Simulation summary

| Formula | Method | Radius of the largest interstitial hole, to the nearest nucleus [Å] |
|---|---|---|
| (31-41) twin in hexagonal close-packed ruthenium | DFT (r2SCAN) | 2.01 |